Computed values

formula, case, method, remark, log₁₀ of the desorption rate coefficient in s⁻¹ at 200 °C, log₁₀ of the desorption rate coefficient in s⁻¹ at 300 °C, log₁₀ of the desorption rate coefficient in s⁻¹ at 400 °C
CH3N(CH3)CHCH2 adsorbed on the Al-terminated NiAl(100) surface, -, detailed balance with unit sticking on r²SCAN+rVV10//rev-vdW-DF2, the same calculation in rev-vdW-DF2 missed its lab check on binding energies, -8.4, -3.6, -0.2
Hacac adsorbed on Co/Si-terminated CoSi2(110), Hacac: acetylacetone (enol), detailed balance with unit sticking on rev-vdW-DF2, this method missed its lab check on binding energies, 3.6, 6.6, 8.6
ZrBr4 adsorbed on Al-terminated D023-ZrAl3(110), -, detailed balance with unit sticking on rev-vdW-DF2, this method missed its lab check on binding energies, -8.4, -3.9, -0.8
SiF3I adsorbed on the Si-terminated Mo5Si3(110) surface, -, detailed balance with unit sticking on rev-vdW-DF2, this method missed its lab check on binding energies, 12.7, 13.2, 13.5